DFT results

Formula	Space group	System	Method	Remark	[ρ(B) − ρ(0)]/ρ(0) (orbital, B ⊥ J, mean of three axes, Bλ = 100 T nm) [%]	[ρ(B) − ρ(0)]/ρ(0) (orbital, B ⊥ J, mean of three axes, Bλ = 1000 T nm) [%]	Orbital magnetoresistance with field parallel to current (average of three axes, B times mean free path = 100 T nm) [%]	Orbital magnetoresistance with field parallel to current (average of three axes, B times mean free path = 1000 T nm) [%]
Ta5Ge3 (tantalum germanide)	I4/mcm	r2SCAN structure	HSE06 + Boltzmann transport with a constant mean free path	not checked against measurements	5.0	89	2.6	38
Sr-Zn compound SrZn5	P6/mmm	r2SCAN structure	HSE06 + Boltzmann transport with a constant mean free path	not checked against measurements	2.7	59	1.0	17
epsilon-cobalt monosilicide	-	r2SCAN structure	HSE06 + Boltzmann transport with a constant mean free path	not checked against measurements; its Fermi surface is small, so slight doping could change this greatly	2.5	110	0.39	5.2
Pt3Bi2S2 (platinum bismuth sulfide)	I213	r2SCAN structure	LAK + Boltzmann transport with a constant mean free path	not checked against measurements	1.3	50	0.63	21
Heusler Ni2ZrGa	Fm-3m	r2SCAN structure	LAK + Boltzmann transport with a constant mean free path	not checked against measurements; the lattice has imaginary phonons at 295 K in one or more functionals	1.4	39	1.0	15
Ti-Pt compound Ti3Pt5	Ibam	r2SCAN structure, axes a < c < b	PBEsol + Boltzmann transport with a constant mean free path	not checked against measurements	2.6	60	1.3	22
BaCu2P4 (barium copper phosphide)	Fddd	r2SCAN structure, axes a < b < c	r2SCAN + Boltzmann transport with a constant mean free path	not checked against measurements	1.8	88	0.24	5.8
Sr-Hg compound SrHg3	P63/mmc	r2SCAN structure	PBEsol + Boltzmann transport with a constant mean free path	not checked against measurements	5.2	87	2.9	39
Hf3Al3C5 (hafnium aluminum carbide)	P63/mmc	r2SCAN structure	r2SCAN + Boltzmann transport with a constant mean free path	not checked against measurements	0.75	46	0.016	0.58
β-PdBi2	-	r2SCAN structure	LAK + Boltzmann transport with a constant mean free path	not checked against measurements; without dispersion, so weakly bound layers or chains may lie too far apart; the lattice has imaginary phonons at 295 K in one or more functionals	1.2	41	0.63	19
K-Ni-In compound KNi2In9	P6/mmm	r2SCAN structure	r2SCAN + spin-orbit coupling + Boltzmann transport with a constant mean free path	not checked against measurements	2.9	69	1.2	20
Ba-Au compound BaAu	Pnma	r2SCAN structure, axes b < c < a	r2SCAN + Boltzmann transport with a constant mean free path	not checked against measurements	2.4	80	1.3	28